First-principles data

Crystal	System	Method	Remark	Result
wurtzite GaN with Zn on 16.7% of the cation sites and Si on 16.7% of the cation sites	(0001) film at 0% biaxial strain, one quasi-random Ga32Zn8Si8N48 cell, single domain	DFT-PBEsol	not checked against measurements	piezoelectric constant e33 0.72 C/m²; piezoelectric constant e31 -0.42 C/m²; piezoelectric constant e15 -0.29 C/m²; piezoelectric constant e31,f of a clamped film -0.60 C/m²
wz-AlN:Zn,Si with 4.17% Zn and 4.17% Si as percentages of all cation sites	zero external stress, random alloy modelled by one Al44Zn2Si2N48 SQS, no domain walls	hybrid DFT (HSE06)	not checked against measurements	piezoelectric constant e33 1.47 C/m²; piezoelectric constant e31 -0.59 C/m²; piezoelectric constant e15 -0.32 C/m²; piezoelectric constant e31,f of a clamped film -1.01 C/m²
Sc-doped wurtzite AlN (16.7% of cations replaced), dopants in full columns along [0001]	single-domain configuration, supercell of Al40Sc8N48, σ_ij = 0 for all components	DFT-PBEsol	-	piezoelectric constant e33 2.09 C/m²; piezoelectric constant e31 -0.72 C/m²; piezoelectric constant e15 -0.31 C/m²; piezoelectric constant e31,f of a clamped film -1.64 C/m²
ZrO2 in space group Pca2₁ (No. 29)	(101) film, +3% biaxial strain, single domain, axis 1 = long axis, axis 3 ∥ P (fluorite reference)	DFT-PBEsol	not checked against measurements; functionals disagree widely	piezoelectric constant e33 -2.49 C/m²